[r2SCAN] Sn at the Σ5 (310)[001] symmetric tilt grain boundary in fcc Ir, substituting for Ir, 1.07 solute atoms per nm²: d_min(Sn-Ir) = 2.76 Å, Sn solute Bader net charge = 1.10 e, GB expansion along the plane normal, referenced to the clean GB = 0.04 Å
[r2SCAN molecular dynamics] aluminum arsenide [F-43m], recoiling As atom, 17.2 eV PKA bonded to 4 Al, 144-atom supercell, 0 K, recoil along [0.75 0.4 1], 54° from the direction to a bonded neighbor, impact parameter 1.4 Å relative to the As atom 3.8 Å ahead, single trajectory: distance between the recoiling atom and its original site 60.27 fs into the recoil = 3.07 Å, distance between the recoiling atom and its original site 92.13 fs into the recoil = 3.90 Å, distance between the recoiling atom and its original site 134.41 fs into the recoil = 4.71 Å, distance between the recoiling atom and its original site 201.93 fs into the recoil = 5.39 Å, distance between the recoiling atom and its original site 304.2 fs into the recoil = 6.00 Å, distance between the recoiling atom and its original site 450.29 fs into the recoil = 5.27 Å
[RPBE//r2SCAN+rVV10] Cu(111) clean surface, reaction SiH3(NiPr2) → SiH3* + NiPr2* (dissociative adsorption), 0.88 nm² slab cell (remark: r2SCAN+rVV10 missed its lab check on barriers): activation energy with respect to the adsorbed reactant = 1.31 eV, ΔE_TS with reactants at infinite separation as reference = 2.36 eV, activation energy of the reverse reaction = 0.48 eV, overall energy barrier (largest rise from any state to a later one) = 2.36 eV
[ωB97X-D3(BJ)] gas-phase insertion pathway from SiCl(CH3)3 + SiHCl to CH3Si(CH3)2SiHCl2: entropy of the singlet transition state relative to the separated reactants at 298 K and 1 bar = -169.6 J/(mol K), ΔZPVE from the separated reactants to the singlet TS = 7.0 kJ mol⁻¹
[RPBE//r2SCAN+rVV10] otherwise pristine Si(001)-2×1 surface except for one P atom located just underneath the site, reaction SiH2Cl* → SiH2* + Cl* (decomposition of an adsorbed fragment; the group's Cl moves to a surface Si atom that is three or more bonds from its site, and its Si atom bonds to a surface Si atom that is two bonds from its site) at the two atoms of one dimer (Si-SiH2Cl and Si-Cl), 2.36 nm² slab cell (remark: r2SCAN+rVV10 missed its lab check on barriers; the reference surface relaxed to a lower form): forward activation energy, maximum minimum-to-transition-state rise = 0.38 eV
[HSE06] o-hafnium oxide [Pca2_1], defect pair of F at the O position and Y at the Hf position, charge +1, spin 1/2, on the O site with 3 Hf at a mean 2.10 Å, about C1 symmetry, nucleus: Hf with 7 O at 2.04 to 2.22 Å, 2.17 Å from the atom with the most spin (remark: the electron may be partly the host's own; the isotropic part lacks core polarization): ¹⁷⁷Hf principal hyperfine coupling constant (smallest in magnitude) = -18.9 MHz, ¹⁷⁷Hf A-tensor eigenvalue of intermediate magnitude = -20.3 MHz, largest-magnitude principal value of the ¹⁷⁷Hf hyperfine tensor = -21.7 MHz
[r2SCAN with semicore states] amorphous Ga-Zn-O with Ga:Zn = 1:1, O atom (bonded to 2 Ga and 1 Zn at 1.85 to 1.98 Å), defect-free quenched configuration #8 (remark: such values missed their lab check; a learned potential made the glass): electric quadrupole coupling constant C_Q of the O-17 nucleus = 3.86 MHz
[r2SCAN on HSE06 geometries] HZO [Pc], defect pair of Ga at the Hf position and a vacant O site, polar orthorhombic phase, Hf and Zr in alternate (001) planes, charge +2, spin 1/2, on the O site with 2 Hf and 1 Zr at a mean 2.11 Å, about C1 symmetry, nucleus: Ga with 5 O at 1.88 to 2.12 Å, part of the defect, 2.01 Å from the atom with the most spin: spin-up minus spin-down electron count in the atom's Voronoi cell = -0.010 electrons
[PBEsol ΔSCF on r2SCAN+rVV10 geometries] bare C54-TiSi2(001), surface Ti atom (bonded to 8 Si, and to C of the adsorbate; level with the adsorbate-free surface's top heavy atom) beside reacted SiMe3F (split into C3H9Si (on Si and Ti) and F (on Ti)), coverage 0.64 per nm² (remark: its lab check passed, but had no case like this; the thin slab distorts; the surface is metastable, as it has a lower form; other products may be lower): Ti 2p3/2 relative binding energy (substrate line set to zero) = 0.52 eV
[HISS + transition-state theory with r2SCAN prefactors] an interstitial N2 molecule in amorphous Ga-Zn oxide (Ga:Zn = 1:5), mean over sites beside voids (remark: a learned potential made the glass; not checked against measurements; a lower hop is often missed; one hop doesn't show how mobile it is): log₁₀(k/s⁻¹) of the lowest-barrier N2 migration hop at 100 °C, q = 0 = -9.0, log₁₀(k/s⁻¹) of the lowest-barrier N2 migration hop at 250 °C, q = 0 = -2.7, log₁₀(k/s⁻¹) of the lowest-barrier N2 migration hop at 400 °C, q = 0 = 0.8
[rev-vdW-DF2//r2SCAN+rVV10] α-quartz SiO2(10-10) with a vicinal silanol density of 7.6 nm⁻², etch step (*O)2Si(OH)2 + H2O(g) → (*O)Si(OH)3 + *OH (H2O breaking the Si-O back bond, with a neighbouring group of the surface as the proton's relay; once the site has reacted with 1 H2O), periodic slab with a lateral area of 1.31 nm² (remark: not checked against measurements): pre-reaction adsorption energy (negative = favorable) = -0.63 eV, E_rxn (product minus isolated reactants) = 0.02 eV, reaction energy at the most favourable site found (product relative to separated reactants) = -0.31 eV
[r2SCAN+rVV10] hydroxylated α-Al2O3(0001) (15.3 bridging OH/nm²), band of the torsion of CH3 bonded to Si (mixed with the skeletal bend at OH bonded to two Al; 3 modes per cell) at the reacting site before the step O-SiMe3* + ZnEt2 → O-ZnEt* + SiMe3Et (earlier: SiMe3(NMe2) binds at O-H and loses NMe2 as HNMe2), lateral cell size 1.4 nm² (remark: such values missed their lab check in r2SCAN+rVV10; less sure, as it couples to atoms that were held): harmonic band position averaged over modes with intensities as weights = 336 cm^-1, harmonic wavenumber after deuteration (H → D) = 283 cm^-1
[HSE06 ΔSCF on r2SCAN+rVV10 geometries] hydroxylated anatase TiO2(001) at a terminal OH coverage of 4.7 nm⁻², C atom (in C6H18N3O3Ti; bonded to 2 H, N and O) of the adsorbed product of the step O-Ti(NMe2)3* + O3 → O-Ti(NMe2)2(NMeCH2-OOOH)* (earlier: Ti(NMe2)4 binds at O-H and loses NMe2 as HNMe2), adsorption density 0.78 nm⁻² (remark: not checked against measurements; the real surface's full reconstruction is left out; the product may have lower forms): C 1s core-level shift vs. C bonded to 3 H and N in gas-phase Ti(NMe2)4, averaged over 8 such atoms = 1.41 eV
[rev-vdW-DF2] dissociation of adsorbed CHNH2 to adsorbed NH2 and CH on Sc/Si-terminated ScSi(010) (c < a < b setting): length of the breaking C-N bond in the transition state = 2.05 Å, magnitude of the TS imaginary frequency with the slab atoms held fixed = 415 cm^-1, net Bader charge on the adsorbate in the activated complex = -1.53 e, change in forward activation energy on including zero-point energy = -0.10 eV
[G0W0@ωB97X-D3(BJ)//ωB97X-D3(BJ)] gaseous Ge(OH)(hfac), name: (hexafluoroacetylacetonato)(hydroxo)germanium (remark: not checked against measurements): binding energy of the occupied level numbered 24 from the HOMO, degenerate sets counted once = 26.1 eV, binding energy of the occupied level numbered 25 from the HOMO, degenerate sets counted once = 30.6 eV, binding energy of the occupied level numbered 26 from the HOMO, degenerate sets counted once = 33.3 eV, binding energy of the occupied level numbered 27 from the HOMO, degenerate sets counted once = 38.6 eV
[HSE06] beta-gallium oxide [C2/m], Te at the O position, charge +1, spin 1/2, on the O site with 3 Ga at a mean 1.91 Å, about Cs symmetry, nucleus: Ga with 6 O at 1.94 to 2.10 Å, 4.37 Å from the atom with the most spin, mean of 2 alike (remark: this charge is never the stable one; the isotropic part lacks core polarization): A_iso(⁶⁹Ga) = 17.9 MHz, dipolar hyperfine coupling T(⁶⁹Ga) (A∥ = A_iso + 2T) = 2.48 MHz
[rev-vdW-DF2] clean Rh(111) surface, band of the Al-Cl stretch of Cl bonded to Al and Rh (one mode per cell) at the reacting site after the step AlCl3 → AlCl2* + Cl*, lateral cell size 1.0 nm² (remark: such values missed their lab check in r2SCAN+rVV10; the product may have lower forms): harmonic wavenumber = 361 cm^-1
[r2SCAN on HSE06 geometries] m-zirconia, defect pair of F at the O position and Ge at the Zr position, charge 0, spin 1/2, on the O site with 3 Zr at a mean 2.09 Å, about C1 symmetry, nucleus: Zr with 7 O at 2.06 to 2.28 Å, 3.74 Å from the atom with the most spin (remark: this charge is never the stable one; the isotropic part is numerically unsure by about 3 MHz; the isotropic part lacks core polarization; in a test radical the isotropic part was over 25% off the all-electron value): isotropic hyperfine parameter a for zirconium-91 = -3.40 MHz
[PBEsol] Ti2AlC [P6_3/mmc], MAX phase, [0001] uniaxial tension, transverse stresses relaxed: true stress in tension at 1% strain = 2.57 GPa, true stress in tension at 2.5% strain = 6.25 GPa, true stress in tension at 5% strain = 11.7 GPa, true stress in tension at 7.5% strain = 16.2 GPa, true stress in tension at 10% strain = 19.6 GPa, true stress in tension at 12.5% strain = 22.3 GPa
[optB86b-vdW on r2SCAN geometries] HfB2 [P6/mmm], Na on Hf's site (remark: not checked against measurements; may not be converged with the cell's size): dissolution energy of Na with elemental bulk Na and Hf as reference states = 3.96 eV
[RPBE//r2SCAN+rVV10] β-Si3N4(0001) surface with 6.0 NH2 groups and 6.0 NH groups per nm², etch step (*N)2(*NH)Si(CF3) + HF(g) → (*N)2SiF(CF3) + *NH2 (HF breaking the Si-N back bond (to *NH)), periodic slab with a lateral area of 1.50 nm² (remark: not checked against measurements): pre-reaction adsorption energy (negative = favorable) = -0.44 eV
[r2SCAN+rVV10] hexagonal wurtzite Al0.67Sc0.33N(0001) slab between the Si-terminated (111) surfaces of two CoSi2 electrodes shorted together, 8 cation planes thick, ordered alloy with zigzag chains of the rarer cation, fluorite-type CoSi2 strained to fit the film, abrupt single-domain model, polarized from bottom to top, with one N vacancy in the outermost layer at the bottom interface, one per 83 Å², neutral cell, planes counted from the interface that the polarization points away from (remark: not checked against measurements; an electrode reconstructed): mean cation Bader charge q_Bader in cation plane 1 = 2.05 e, mean cation Bader charge q_Bader in cation plane 2 = 2.23 e, mean cation Bader charge q_Bader in cation plane 3 = 2.23 e, mean cation Bader charge q_Bader in cation plane 4 = 2.23 e, mean cation Bader charge q_Bader in cation plane 5 = 2.23 e, mean cation Bader charge q_Bader in cation plane 6 = 2.23 e
[G0W0@ωB97X-D3(BJ)//ωB97X-D3(BJ)] gaseous MoCl4(NEtMe), name: tetrachloro(ethylmethylamido)molybdenum (remark: not checked against measurements): binding energy of the occupied level numbered 7 from the HOMO, degenerate sets counted once = 11.8 eV, binding energy of the occupied level numbered 8 from the HOMO, degenerate sets counted once = 12.0 eV, binding energy of the occupied level numbered 9 from the HOMO, degenerate sets counted once = 12.8 eV, binding energy of the occupied level numbered 10 from the HOMO, degenerate sets counted once = 13.1 eV, binding energy of the occupied level numbered 11 from the HOMO, degenerate sets counted once = 13.3 eV, binding energy of the occupied level numbered 12 from the HOMO, degenerate sets counted once = 13.6 eV
[PBEsol] tungsten carbide [P-6m2], WC-type phase, hydrostatic, P = 4 GPa: a = 2.889 Å, lattice constant c = 2.820 Å [experiment: WC (WC type, P-6m2) at ambient pressure: a = 2.9, c = 2.828 Å]
[PBEsol on r2SCAN+rVV10 geometries] zero-bias (short-circuit) wurtzite GaN(0001) capacitor with two LaO-terminated LaNiO3(001) contacts, 8-cation-layer film, cubic perovskite LaNiO3 coherently strained to the film, monodomain (remark: the same calculation in r2SCAN+rVV10 missed its lab check; an electrode reconstructed; an interface reacted; includes any change in the interface's bonding): change in electron barrier height on polarisation reversal (pointing away from the electrode minus towards it) = 0.89 eV
[r2SCAN with HSE06 band edges] MgZnO2 [Pmc21], interstitial Al, an ordered alloy, with the pure elements as reservoirs (remark: a lower state may be missing; an unsure finite-size correction; not checked against measurements): formation energy for E_F in the middle of the band gap = -1.88 eV, favoured charge state with the Fermi energy at the middle of the band gap = 3 e
[r2SCAN with a full core hole] a-InGaZnO (In:Ga:Zn = 4:1:1), random O atom, no defects introduced (remark: such values missed their lab check; a learned potential made the glass): ⟨E_onset⟩ of the O K edge (mean of 56 sites, σ_abs = 0.25 Mb, broadening 1 eV, aligned to exp. ZnO peak) = 531.82 eV, lowest O K-edge XAS onset energy among 56 sites (at a cross section of 0.25 Mb, broadened by 1 eV, aligned to the experimental ZnO peak) = 530.90 eV, maximum O K-edge absorption onset over 56 sites (cross-section threshold 0.25 Mb, 1 eV broadening, calibrated to the measured ZnO peak) = 532.75 eV, standard deviation (1σ) of the O K-edge absorption onset over 56 sites = 0.43 eV, average O K-edge XAS onset for the 9 atoms with 2 In and 1 Ga nearest neighbors (σ_abs = 0.25 Mb, 1 eV broadening, calibrated against the measured peak of ZnO) = 531.90 eV
[rev-vdW-DF2] reaction WF6(g) + 3 chd(g) → W(s) + 3 C6H6(g) + 6 HF(g), chd: 1,3-cyclohexadiene (remark: this method missed its lab check, putting depositions too far uphill): electronic reaction energy ΔE_r = 2.19 eV, Gibbs free energy change at 200 °C for gaseous reactants and products each at 1 bar = -1.22 eV, Gibbs free energy change at 300 °C for gaseous reactants and products each at 1 bar = -1.88 eV, Gibbs free energy change at 400 °C for gaseous reactants and products each at 1 bar = -2.55 eV
[r2SCAN ΔSCF on r2SCAN+rVV10 geometries] NH2- and H-passivated Si(100)-2×1 (one of each per dimer, NH2 lining one side of the row and H the other), Cl atom (bonded to 3 F, and to N of the surface) of intact adsorbed ClF3, adsorption density 0.85 nm⁻² (remark: at best metastable, as a reacted form is lower; less sure, as electrons probably drifted into a level that the hole pulls down): Cl 2p3/2 binding energy (referenced to the vacuum level of the adsorbate-free surface, calibrated to one measured line) = 206.95 eV
[rev-vdW-DF2//r2SCAN+rVV10] (01-12) InF3, ligand transfer F* + Ga(NMe2)3 → NMe2* + GaF(NMe2)2, which hands NMe2 to a top In atom (originally bonded to 6 F), lateral cell area of 1.17 nm² (remark: r2SCAN+rVV10 missed its lab check on barriers; a higher saddle may lie on the way; a lower path may exist; its electronic state is in doubt; the saddle may be that of another motion): activation energy of the reverse reaction, measured from an intermediate = 0.86 eV
[transition-state theory on rev-vdW-DF2//r2SCAN+rVV10] OH- and H-capped Si0.5Ge0.5(100) (each dimer's Si bearing OH, its Ge bearing H, on alternate sides of the row), etch step (*GeH)(*Si)2Si(OH) + HF(g) → (*Si)2SiF(OH) + *GeH2 (HF breaking the Si-Ge dimer bond), site Si initially bonded to O (1.66 Å), Si (2.35 Å), Si (2.37 Å) and Ge (2.47 Å), 1.22 nm² cell (remark: r2SCAN+rVV10 missed its lab check on barriers; one random arrangement of the alloy): log10 of the pseudo-first-order rate constant in s⁻¹ per free site, from the gas at 1 Torr and 250 °C = -5.0, log10 of the pseudo-first-order rate constant in s⁻¹ per free site, from the gas at 1 Torr and 600 °C = -1.7, log10(k/s⁻¹) from the adsorbed state at 25 °C = -11.1, log10(k/s⁻¹) from the adsorbed state at 250 °C = -0.8, log10(k/s⁻¹) from the adsorbed state at 600 °C = 4.7
[HSE06] wurtzite gallium nitride [P6_3mc], defect pair of Al at the Ga position and F in an interstitial position, charge 0, spin 1/2, about Cs symmetry, nucleus: N with 4 Ga at 1.92 to 1.96 Å, 2.79 Å from the atom with the most spin, mean of 2 alike (remark: this charge is never the stable one): isotropic part of the nitrogen-14 hyperfine tensor = 2.23 MHz, ¹⁴N dipolar HFCC A_dip (A∥ = A_iso + 2A_dip) = 1.18 MHz, quadrupolar coupling constant C_Q for nitrogen-14 = -0.53 MHz, electric field gradient asymmetry parameter = 0.28, spin-up minus spin-down electron count in the atom's Voronoi cell = 0.017 electrons, PAW-sphere s spin population of the atom = 0.001 electrons